Formula & Symmetry & System & Theory & Remark & Result \\
\hline
4H-SiC & P63mc & interstitial Mo, 4H polytype, charge +3, spin 3/2, about C3v symmetry, nucleus: C with 4 Si at 1.84 to 1.90 Å, 3.97 Å from the atom with the most spin, mean of 3 alike & DFT-HSE06 & the ground state is unsure & ¹³C Fermi contact term a 4.66 MHz; b(¹³C) (where A∥ = a + 2b) 0.90 MHz; integrated spin magnetization in the atom's Voronoi volume 0.021 electrons; spin-up minus spin-down s occupation in the atom's PAW sphere 0.002 electrons; N$_{p}$↑ − N$_{p}$↓ in the atom's PAW sphere 0.012 electrons \\
C & Fd-3m & Ni on C's site, charge 0, spin 1, about C3v symmetry, nucleus: C with 4 C at 1.53 to 1.55 Å, 3.85 Å from the atom with the most spin, mean of 3 alike & PBEsol on HSE06 geometries & - & ¹³C Fermi contact term a 7.02 MHz; b(¹³C) (where A∥ = a + 2b) 1.19 MHz; integrated spin magnetization in the atom's Voronoi volume 0.017 electrons \\